Computed values

LaTlSeTe (space group P-6m2) by GGA-PBEsol → min. optical phonon freq. at Γ (imag. as negative) 31.65 cm-1
NbPd (space group P4/nmm, No. 129) by HSE → min. optical phonon freq. at Γ (imag. as negative) 142.2 cm-1
O$_{2}$P$_{2}$Te (space group I4/mmm, No. 139) by GGA-PBEsol → min. optical phonon freq. at Γ (imag. as negative) -382.1 cm-1
ordered Sc$_{2}$SSe$_{0.5}$Te$_{1.5}$ (space group Imm2, No. 44) by MACE-MPA-0 (machine-learned potential) → min. optical phonon freq. at Γ (imag. as negative) -100.4 cm-1